[r²SCAN+rVV10] H-terminated Si(100)-(2×1) (one H per dimer atom), band of the bend of SiH bonded to three Si (6 modes per cell) at the reacting site before the step Si-H* + Si(nPr)Cl3 → Si-Si(nPr)Cl2* + HCl, simulation cell of 1.2 nm²: harmonic frequency ω of the band's lowest-frequency mode = 609 1/cm, ω_harm (highest mode of the band) = 625 1/cm
[r²SCAN+rVV10] amorphous SiO2 with 4.1 OH per nm², band of the antisymmetric C-H stretch of CH3 bonded to Si (6 modes per cell) at the reacting site after the step O-H* + SiMe3Cl → O-SiMe3* + HCl, 1.5 nm² cell (remark: such values missed their lab check in r2SCAN+rVV10; one small patch, and a learned potential made the glass; the product may have lower forms): harmonic frequency ω of the band's lowest-frequency mode = 3078 1/cm, ω_harm (highest mode of the band) = 3105 1/cm
[r²SCAN+rVV10] NH2/NH-terminated β-Si3N4(0001) (6.0 NH2 nm⁻², 6.0 NH nm⁻²), band of the rock of CH3 bonded to Si (the highest in wavenumber of 3 such; 2 modes per cell) at the reacting site after the step N-H* + SiMe3Cl → N-SiMe2Cl* + CH4, simulation cell of 1.5 nm² (remark: such values missed their lab check in r2SCAN+rVV10; the product may have lower forms): harmonic frequency ω of the band's lowest-frequency mode = 828 1/cm, ω_harm (highest mode of the band) = 857 1/cm, harmonic vibrational frequency for an electric field normal to the surface = 855 1/cm, harmonic IR band position for light polarized parallel to the surface = 842 1/cm
[r²SCAN+rVV10] dimerized Ge(100)-(2×1) slab with one Ge–OH and one Ge–H bond per dimer (all Ge–OH on the same side of the row), band of the rock of CH2 bonded to C and N (mixed with the rock of CH3 bonded to C; the lower in wavenumber of 2 such; 2 modes per cell) at the reacting site after the step O-H* + Hf(NEtMe)4 → O-Hf(NEtMe)3* + HNEtMe, simulation cell of 1.3 nm² (remark: the product may have lower forms): harmonic frequency ω of the band's lowest-frequency mode = 794 1/cm, ω_harm (highest mode of the band) = 804 1/cm
[r²SCAN+rVV10] OH-terminated amorphous Al2O3 (7.2 OH nm⁻²), band of the rock of CH3 bonded to Si (the higher in wavenumber of 2 such; 3 modes per cell) at the reacting site after the step O-H* + SiMe3(NMe2) → O-SiMe3* + HNMe2, simulation cell of 1.1 nm² (remark: such values missed their lab check in r2SCAN+rVV10; one small patch, and a learned potential made the glass; the product may have lower forms): harmonic frequency ω of the band's lowest-frequency mode = 848 1/cm, ω_harm (highest mode of the band) = 869 1/cm
[r²SCAN+rVV10] GaN(10-10), with one F on each top Ga and one H on each top N, band of the antisymmetric Ga-N stretch of NH bonded to three Ga (mixed with the skeletal bend at NH bonded to three Ga; skeletal bend at Ga bonded to F and three N; 11 modes per cell), simulation cell of 1.0 nm² (remark: less sure, as it couples to atoms that were held): harmonic frequency ω of the band's lowest-frequency mode = 564 1/cm, ω_harm (highest mode of the band) = 620 1/cm
[r²SCAN+rVV10] hydroxyl-terminated monoclinic HfO2(-111) with 2.3 terminal and 2.3 bridged OH per nm², band of the skeletal bend at Mo bonded to five C and O (mixed with the skeletal bend at C bonded to Mo and O; skeletal bend at O bonded to C and Hf; the 2nd highest in wavenumber of 3 such; 2 modes per cell) at the reacting site after the step Mo(CO)6 → Mo(CO)5* + CO, simulation cell of 1.3 nm² (remark: such values missed their lab check in r2SCAN+rVV10; the product may have lower forms): harmonic frequency ω of the band's lowest-frequency mode = 609 1/cm, ω_harm (highest mode of the band) = 617 1/cm
[r²SCAN+rVV10] TiN(111), with a full layer of O in the places of the next N, band of the symmetric Ti-O stretch of O bonded to three Ti (mixed with the motion of the slab's own bonds; the 2nd highest in wavenumber of 3 such; 11 modes per cell), simulation cell of 0.9 nm² (remark: such values missed their lab check in r2SCAN+rVV10; an idealized termination): harmonic frequency ω of the band's lowest-frequency mode = 526 1/cm, ω_harm (highest mode of the band) = 560 1/cm
[r²SCAN+rVV10] NH2/H-terminated AlN(10-10) (one NH2 on each surface Al, one H on each surface N), band of the rock of CH3 bonded to Si (mixed with the rock of NH2 bonded to Al; the 2nd highest in wavenumber of 3 such; 2 modes per cell) at the reacting site after the step N-H* + SiMe3(NMe2) → N-SiMe3* + HNMe2, simulation cell of 0.9 nm² (remark: the product may have lower forms): harmonic frequency ω of the band's lowest-frequency mode = 752 1/cm, ω_harm (highest mode of the band) = 765 1/cm, harmonic vibrational frequency for an electric field normal to the surface = 759 1/cm, harmonic IR band position for light polarized parallel to the surface = 753 1/cm
[r²SCAN+rVV10] uncovered (0001) face of ruthenium, band of the symmetric C-H stretch of CH3 bonded to N (4 modes per cell) at the reacting site after the step Hf(NMe2)4 → Hf(NMe2)3* + NMe2*, simulation cell of 1.0 nm² (remark: such values missed their lab check in r2SCAN+rVV10; the product may have lower forms): harmonic frequency ω of the band's lowest-frequency mode = 2879 1/cm, ω_harm (highest mode of the band) = 2916 1/cm
[r²SCAN+rVV10] H-terminated Si0.5Ge0.5(100)-(2×1) (one H per dimer atom), band of the bend of GeH bonded to Ge and two Si (2 modes per cell) at the reacting site after the step Si-H* + HfCl4 → Si-HfCl3* + HCl, simulation cell of 1.2 nm² (remark: one random arrangement of the alloy; the product may have lower forms): harmonic frequency ω of the band's lowest-frequency mode = 562 1/cm, ω_harm (highest mode of the band) = 568 1/cm
[r²SCAN+rVV10] hydroxylated bixbyite In2O3(111), with 3.4 bridging OH per nm², band of the rock of CH3 bonded to Si (the highest in wavenumber of 3 such; 3 modes per cell) at the reacting site after the step O-H* + SiMe3(NMe2) → O-SiMe3* + HNMe2, 1.8 nm² cell (remark: such values missed their lab check in r2SCAN+rVV10; noisy force constants; the product may have lower forms): harmonic frequency ω of the band's lowest-frequency mode = 824 1/cm, ω_harm (highest mode of the band) = 849 1/cm
[r²SCAN+rVV10] hydroxylated monoclinic ZrO2(-111), with 4.5 bridging OH per nm², band of the rock of CH3 bonded to Si (mixed with the antisymmetric Si-C stretch of CH3 bonded to Si; the 2nd highest in wavenumber of 3 such; 2 modes per cell) at the reacting site after the step O-H* + SiMe3(NMe2) → O-SiMe3* + HNMe2, 1.3 nm² cell (remark: such values missed their lab check in r2SCAN+rVV10; the product may have lower forms): harmonic frequency ω of the band's lowest-frequency mode = 750 1/cm, ω_harm (highest mode of the band) = 763 1/cm